First-principles data

Crystal  Space group  System  Method  Remark  Result
YTa3N6  P21/m  -  r2SCAN  -  lattice thermal conductivity along a at 300 K by the Boltzmann equation in r2SCAN 1.77 W/(m K); lattice thermal conductivity along b at 300 K by the Boltzmann equation in r2SCAN 4.78 W/(m K); lattice thermal conductivity along c at 300 K by the Boltzmann equation in r2SCAN 1.54 W/(m K); free path beyond which half of the heat is carried at 300 K by the Boltzmann equation in r2SCAN 3.0 nm; mean lattice thermal conductivity with one isotope of each element at 300 K by the Boltzmann equation in r2SCAN 2.71 W/(m K); share of the heat-carrying phonons' scattering that is by four-phonon collisions at 300 K by the Boltzmann equation in r2SCAN 13.7 %
MgTi3N4  Cmmm  -  r2SCAN  -  root-mean-square Fermi velocity 5.52 10⁵ m/s; plasma frequency along a 5.12 eV; plasma frequency along b 4.98 eV; plasma frequency along c 5.07 eV
Ti5N4  C2/m  -  r2SCAN  -  density 5.19 g/cm³; cohesive energy 6.53 eV/atom; states at Fermi level 0.501 per eV per atom
ScZr3N4  Pm-3m  -  r2SCAN  -  density 6.55 g/cm³; energy above competing phases 5 meV/atom; cohesive energy 7.05 eV/atom; states at Fermi level 0.28 per eV per atom
orthorhombic Y3GaO6  Cmc2_1, orthorhombic  -  DD-RSH-CAM with spin-orbit coupling  -  theoretical excess of the least direct gap over the band gap by DD-RSH-CAM 0.11 eV
rhombohedral Ba2SrTeO6  R-3, rhombohedral  -  r2SCAN  -  density 6.12 g/cm³; energy above competing phases -45 meV/atom; cohesive energy 5.08 eV/atom
monoclinic silicon(IV) selenide (SiSe2)  P2_1/c, monoclinic  -  r2SCAN  -  electronic permittivity 5.00
tetragonal Y2MgGa2(001)  P4/mbm, tetragonal  -  r2SCAN  -  surface energy 1.42 J/m2
G-phase Zr6Co16Ge7(311)  -  -  r2SCAN  -  surface energy 2.26 J/m2
K2CuNbSe4  Fddd  -  r2SCAN  -  density 3.87 g/cm³; energy above competing phases -4 meV/atom; cohesive energy 3.88 eV/atom
hexagonal Zr6FeGa2  P-62m, hexagonal  -  PBEsol, at 300 K with vibrations  -  volume at 300 K with vibrations by PBEsol 19.28 Å³ per atom
tetragonal La3Al2  P4_2/mnm, tetragonal  -  r2SCAN  -  energy of formation -0.33 eV/atom
orthorhombic diarsenic pentasulfide (As2S5)  Fdd2, orthorhombic  -  HSE06  -  net moment 0.00 μB/atom
K2GeAs2  Ibam  -  r2SCAN with the gap of HSE06, with independent particles  -  highest principal long-wave refractive index 2.78; energy of the single oscillator that stands for its dispersion 4.1 eV
Ba2U2O7  Imma  (110) surface  r2SCAN  may be polar  surface energy 0.91 J/m2
Ca3In2O6  Pmc21  -  r2SCAN, at 300 K with vibrations  -  volume at 300 K with vibrations by r2SCAN 13.43 Å³ per atom
SrPbGeO5  P-1  -  r2SCAN  -  energy of formation -1.95 eV/atom
orthorhombic TlSrCl3  Cmcm, orthorhombic  -  HSE06 with spin-orbit coupling  -  band gap by HSE06 with spin-orbit coupling 4.75 eV; topological band gap by HSE06 0.00 eV
Cu2ZnSiTe3S  Cm  -  HSE06  -  volume 24.5 Å³/atom
TiTe5  Cmcm  -  r2SCAN  -  ratio of the second-greatest to the greatest of the three principal plasma energies 0.97; share of sunlight that a flat surface absorbs 49 %; transmittance of daylight through a film 10 nm thick 31 %; plasmonic quality −ε1/ε2 at 633 nm 0.00; reflectance at 633 nm 46 %; contrast of the reflectance between polarisations at 633 nm 24 points
cubic ordered Mg0.5Hg0.5  Pm-3m, cubic  -  r2SCAN  -  bulk modulus 56 GPa
orthorhombic Hf2ZrN4  Pnma, orthorhombic  -  r2SCAN with independent particles and HSE06's gap, at long wavelengths  -  long-wave birefringence by independent particles 0.134; long-wave refractive index by independent particles 2.88
monoclinic Na2Ca3I8  C2/m, monoclinic  -  HSE06  -  net moment 0.00 μB/atom
tetragonal NdMn4Al8  I4/mmm, tetragonal  -  r2SCAN  -  volume 15.8 Å³/atom